{"formula": "extra N atom at an interstitial site in a stack of monoclinic ZrO2(010) between TiN(001) electrodes", "case": "d = 2.0 Å from the electrode's outermost plane, interface 1, 9.2×10¹³ cm^-2", "xc": "GGA-PBEsol", "remark": "one site in one model; the defect moves or rebonds away from this site", "ΔN_Bader of the electrode due to the defect (positive for electrons gained)": -1.03, "net atomic charge of N from Bader analysis [e]": -1.57}